Computed values

formula & symmetry & case & functional & remark & ⁶⁹Ga nuclear quadrupole coupling eQV_zz/h [MHz] & net spin within the atom's Voronoi cell [electrons] \\
\hline
hexagonal gallium nitride & - & F-As pair (F$_\text{i}$–As$_\text{N}$), charge 0, spin 1/2, about Cs symmetry, nucleus: Ga with 4 N at 1.97 to 2.01 Å and 1 F at 2.04 Å, 3.79 Å from the atom with the most spin, mean of 2 alike & r2SCAN on HSE06 geometries & this charge is never the stable one & -5.59 & -0.001 \\
β-Ga2O3 & C2/m & Ca on Ga's site next to In on Ga's site, charge +1, spin 1, on the Ga site with 6 O at a mean 2.00 Å and the Ga site with 6 O at a mean 2.00 Å, about C1 symmetry, nucleus: Ga with 4 O at 1.80 to 1.90 Å, 3.88 Å from the atom with the most spin & r2SCAN on HSE06 geometries & - & 30.2 & -0.006 \\